{"formula": "orthorhombic LiEuAs", "sg": "#62", "xc": "r2SCAN meta-GGA", "maximum on-site magnetic moment [μB]": 6.86, "saturation magnetization [T]": 1.24, "magnitude of the spin polarisation P at the Fermi energy [%]": 100, "energy advantage of parallel spin alignment over the best alternative arrangement [meV per magnetic atom]": 15}
{"formula": "thiospinel Ni2CoS4", "xc": "r2SCAN meta-GGA", "maximum on-site magnetic moment [μB]": 1.89, "saturation magnetization [T]": 0.08, "magnitude of the spin polarisation P at the Fermi energy [%]": 52}